Compound  Space group  Functional  Result
Eu₂(CN₂)F₂  P3̄m1, no. 164  DFT-r2SCAN  elongation of the Wulff shape 1.07; flatness of the Wulff polyhedron 1; fractional area of the dominant set of symmetry-equivalent faces on the Wulff polyhedron 82 %; weighted surface energy of the Wulff shape 0.43 J m-2; formation energy of a 5 nm nanoparticle -2.222 eV atom⁻¹; Wadell sphericity of the Wulff polyhedron 0.84
EuScSb  I4/mmm, no. 139  r2SCAN+rVV10  elongation of the Wulff shape 1; flatness of the Wulff polyhedron 1.41; weighted surface energy of the Wulff shape 0.83 J m-2; formation energy of a 5 nm nanoparticle -0.844 eV atom⁻¹
perovskite NdRhO₃  -  DFT-r2SCAN  elongation of the Wulff shape 1.01; flatness of the Wulff polyhedron 1.03; weighted surface energy of the Wulff shape 1.70 J m-2; formation energy of a 5 nm nanoparticle -2.190 eV atom⁻¹; Wadell sphericity of the Wulff polyhedron 0.94
Ag₂SeO₄  Fddd, no. 70  DFT-r2SCAN  elongation of the Wulff shape 1; flatness of the Wulff polyhedron 1.16; fractional area of the dominant set of symmetry-equivalent faces on the Wulff polyhedron 55 %; weighted surface energy of the Wulff shape 0.32 J m-2; formation energy of a 5 nm nanoparticle -0.502 eV atom⁻¹; Wadell sphericity of the Wulff polyhedron 0.93
ErMo₆Se₈  R3̄, no. 148  DFT-r2SCAN  elongation of the Wulff shape 1.19; flatness of the Wulff polyhedron 1; fractional area of the dominant set of symmetry-equivalent faces on the Wulff polyhedron 71 %; weighted surface energy of the Wulff shape 0.41 J m-2; formation energy of a 5 nm nanoparticle -0.757 eV atom⁻¹; Wadell sphericity of the Wulff polyhedron 0.87
YPuO₄  P4/mmm, no. 123  DFT-r2SCAN  elongation of the Wulff shape 1.08; flatness of the Wulff polyhedron 1; fractional area of the dominant set of symmetry-equivalent faces on the Wulff polyhedron 81 %; weighted surface energy of the Wulff shape 0.88 J m-2; formation energy of a 5 nm nanoparticle -3.385 eV atom⁻¹; Wadell sphericity of the Wulff polyhedron 0.87
Tb₅Al₄C₆H₂  R3m, no. 160  DFT-r2SCAN  elongation of the Wulff shape 1; flatness of the Wulff polyhedron 1.79; fractional area of the dominant set of symmetry-equivalent faces on the Wulff polyhedron 60 %; weighted surface energy of the Wulff shape 1.07 J m-2; formation energy of a 5 nm nanoparticle -0.386 eV atom⁻¹
LaErO₃  Pnma, no. 62  DFT-r2SCAN  elongation of the Wulff shape 1.04; flatness of the Wulff polyhedron 1.04; fractional area of the dominant set of symmetry-equivalent faces on the Wulff polyhedron 63 %; weighted surface energy of the Wulff shape 1.19 J m-2; formation energy of a 5 nm nanoparticle -3.681 eV atom⁻¹; Wadell sphericity of the Wulff polyhedron 0.92